DFT results

Ag2 S2 Se1 Te1 Y2 [P1]
functional: r2SCAN+rVV10
remark: doubtful: it includes the strain energy of another functional's geometry
YAgSSe–YAgSTe mixing energy (P21 endmembers as reference): 5.046 meV atom⁻¹